First-principles data

Ni2Al3 in P-3m1, #164, rhodium diffusion via vacancies, Ni-site species + V_Ni pair, chemical-potential range cut off by elemental precipitation or spontaneous vacancies, stability against other compounds not imposed by RPBE on r2SCAN geometries (remark: the same calculation in r2SCAN missed its lab check; diffusion in real samples may be far faster) -> Q with thermal equilibrium vacancies (Ni-rich limit) 4.39 eV, Q with thermal equilibrium vacancies (Al-rich limit) 2.90 eV
TaSi2 in P6_222, #180, indium diffusion via vacancies, Si-site species + V_Si pair, chemical-potential range cut off by elemental precipitation or spontaneous vacancies, stability against other compounds not imposed by PBEsol on r2SCAN geometries (remark: the same calculation in r2SCAN missed its lab check; diffusion in real samples may be far faster) -> Q with thermal equilibrium vacancies (Ta-rich limit) 2.18 eV, Q with thermal equilibrium vacancies (Si-rich limit) 3.05 eV
NbAl3 in I4/mmm, Be migration by the vacancy mechanism, on Al's site, paired with a vacancy of Al, rich limits set by the pure elements or spontaneous vacancies, ignoring other compounds by PBEsol on r2SCAN geometries (remark: the same calculation in r2SCAN missed its lab check; diffusion in real samples may be far faster) -> Q with thermal equilibrium vacancies (Nb-rich limit) 3.01 eV, Q with thermal equilibrium vacancies (Al-rich limit) 3.58 eV
ScAl in Pm-3m, #221, silicon diffusion via vacancies, Si_Sc + V_Sc start, lowest-energy pair with Si on the Al site, rich limits from the elemental phases or spontaneous vacancy formation, competing phases ignored by PBEsol on r2SCAN geometries (remark: the same calculation in r2SCAN missed its lab check; the whole cell distorts, so it may depend on the cell's size; may not be converged with the cell's size; diffusion in real samples may be far faster) -> Q with thermal equilibrium vacancies (Sc-rich limit) 2.08 eV, Q with thermal equilibrium vacancies (Al-rich limit) 1.15 eV
VN in P-6m2, #187, titanium diffusion via vacancies, at a V lattice site with a paired V vacancy, rich limits bounded by the pure elements or by spontaneously forming vacancies, no competing compounds included by r²SCAN (remark: this method missed its lab check; diffusion in real samples may be far faster) -> Q with thermal equilibrium vacancies (V-rich limit) 6.77 eV, Q with thermal equilibrium vacancies (N-rich limit) 4.06 eV
NbN in P-6m2, #187, iridium diffusion via vacancies, Nb-site species + V_Nb pair, chemical-potential range cut off by elemental precipitation or spontaneous vacancies, stability against other compounds not imposed by RPBE on r2SCAN geometries (remark: the same calculation in r2SCAN missed its lab check; diffusion in real samples may be far faster) -> Q with thermal equilibrium vacancies (Nb-rich limit) 4.91 eV, Q with thermal equilibrium vacancies (N-rich limit) 3.00 eV
HfC in Fm-3m, #225, molybdenum diffusion via vacancies, Hf-site species + V_Hf pair, chemical-potential range cut off by elemental precipitation or spontaneous vacancies, stability against other compounds not imposed by RPBE on r2SCAN geometries (remark: the same calculation in r2SCAN missed its lab check; a lower path may be missing; diffusion in real samples may be far faster) -> Q with thermal equilibrium vacancies (Hf-rich limit) 12.01 eV, Q with thermal equilibrium vacancies (C-rich limit) 10.89 eV
Mo3Al in Pm-3n, #223, sodium diffusion via vacancies, Mo-site species + V_Mo pair, chemical-potential range cut off by elemental precipitation or spontaneous vacancies, stability against other compounds not imposed by RPBE on r2SCAN geometries (remark: the same calculation in r2SCAN missed its lab check; an upper bound; diffusion in real samples may be far faster) -> Q with thermal equilibrium vacancies (Mo-rich limit) 5.36 eV, Q with thermal equilibrium vacancies (Al-rich limit) 5.05 eV
MoC in P-6m2, #187, tungsten diffusion via vacancies, Mo-site species + V_Mo pair, chemical-potential range cut off by elemental precipitation or spontaneous vacancies, stability against other compounds not imposed by PBEsol on r2SCAN geometries (remark: the same calculation in r2SCAN missed its lab check; diffusion in real samples may be far faster) -> Q with thermal equilibrium vacancies (Mo-rich limit) 9.79 eV, Q with thermal equilibrium vacancies (C-rich limit) 9.34 eV
Ti2AlC in P6_3/mmc, #194, beryllium diffusion via vacancies, replacing aluminum, with an aluminum-site vacancy as its partner by optB86b-vdW on r2SCAN geometries (remark: the same calculation in r2SCAN missed its lab check; diffusion in real samples may be far faster) -> activation energy of diffusion with equilibrium vacancies, referenced to bulk Al 3.78 eV
RuTi in Pm-3m, Ca migration by the vacancy mechanism, on Ti's site, paired with a vacancy of Ti, rich limits set by the pure elements or spontaneous vacancies, ignoring other compounds by PBEsol on r2SCAN geometries (remark: the same calculation in r2SCAN missed its lab check; may not be converged with the cell's size; an upper bound; diffusion in real samples may be far faster) -> Q with thermal equilibrium vacancies (Ru-rich limit) 4.86 eV, Q with thermal equilibrium vacancies (Ti-rich limit) 6.37 eV
RuAl in Pm-3m, #221, tungsten diffusion via vacancies, W_Ru + V_Ru start, lowest-energy pair with W on the Al site, rich limits from the elemental phases or spontaneous vacancy formation, competing phases ignored by PBEsol on r2SCAN geometries (remark: the same calculation in r2SCAN missed its lab check; an upper bound; diffusion in real samples may be far faster) -> Q with thermal equilibrium vacancies (Ru-rich limit) 3.79 eV, Q with thermal equilibrium vacancies (Al-rich limit) 2.54 eV
Ru in P6_3/mmc, #194, beryllium diffusion via vacancies, replacing ruthenium, with a ruthenium-site vacancy as its partner by r²SCAN (remark: this method missed its lab check on differences between solutes) -> diffusion activation energy at the equilibrium vacancy concentration 4.27 eV, activation energy of diffusion at a fixed vacancy concentration 1.46 eV
NbC in Fm-3m, #225, lithium diffusion via vacancies, Nb-site species + V_Nb pair, chemical-potential range cut off by elemental precipitation or spontaneous vacancies, stability against other compounds not imposed by r²SCAN (remark: this method missed its lab check; may not be converged with the cell's size; diffusion in real samples may be far faster) -> Q with thermal equilibrium vacancies (Nb-rich limit) 7.60 eV, Q with thermal equilibrium vacancies (C-rich limit) 7.54 eV
TiN in Fm-3m, #225, potassium diffusion via vacancies, Ti-site species + V_Ti pair, chemical-potential range cut off by elemental precipitation or spontaneous vacancies, stability against other compounds not imposed by RPBE on r2SCAN geometries (remark: the same calculation in r2SCAN missed its lab check; diffusion in real samples may be far faster) -> Q with thermal equilibrium vacancies (Ti-rich limit) 4.96 eV, Q with thermal equilibrium vacancies (N-rich limit) 3.19 eV
ZrC in Fm-3m, #225, manganese diffusion via vacancies, Zr-site species + V_Zr pair, chemical-potential range cut off by elemental precipitation or spontaneous vacancies, stability against other compounds not imposed by RPBE on r2SCAN geometries (remark: the same calculation in r2SCAN missed its lab check; a lower path may be missing; diffusion in real samples may be far faster) -> Q with thermal equilibrium vacancies (Zr-rich limit) 9.83 eV, Q with thermal equilibrium vacancies (C-rich limit) 8.96 eV
Nb in Im-3m, #229, lithium diffusion via vacancies, replacing niobium, with a niobium-site vacancy as its partner by r²SCAN (remark: this method missed its lab check on differences between solutes) -> diffusion activation energy at the equilibrium vacancy concentration 3.18 eV, activation energy of diffusion at a fixed vacancy concentration 0.40 eV
Mo in Im-3m, #229, yttrium diffusion via vacancies, replacing molybdenum, with a molybdenum-site vacancy as its partner by RPBE on r2SCAN geometries (remark: the same calculation in r2SCAN missed its lab check on differences between solutes) -> diffusion activation energy at the equilibrium vacancy concentration 3.74 eV, activation energy of diffusion at a fixed vacancy concentration 0.95 eV
V2N in P-31m, Re migration by the vacancy mechanism, on V's site, paired with a vacancy of V, rich limits set by the pure elements or spontaneous vacancies, ignoring other compounds by RPBE on r2SCAN geometries (remark: the same calculation in r2SCAN missed its lab check; diffusion in real samples may be far faster) -> Q with thermal equilibrium vacancies (V-rich limit) 5.36 eV, Q with thermal equilibrium vacancies (N-rich limit) 4.09 eV
HfN in Fm-3m, #225, rhodium diffusion via vacancies, Hf-site species + V_Hf pair, chemical-potential range cut off by elemental precipitation or spontaneous vacancies, stability against other compounds not imposed by optB86b-vdW on r2SCAN geometries (remark: the same calculation in r2SCAN missed its lab check; diffusion in real samples may be far faster) -> Q with thermal equilibrium vacancies (Hf-rich limit) 4.49 eV, Q with thermal equilibrium vacancies (N-rich limit) 2.83 eV
TiC in Fm-3m, #225, iron diffusion via vacancies, C-site species + V_C pair, chemical-potential range cut off by elemental precipitation or spontaneous vacancies, stability against other compounds not imposed by optB86b-vdW on r2SCAN geometries (remark: the same calculation in r2SCAN missed its lab check; a lower path may be missing; diffusion in real samples may be far faster) -> Q with thermal equilibrium vacancies (Ti-rich limit) 1.89 eV, Q with thermal equilibrium vacancies (C-rich limit) 2.75 eV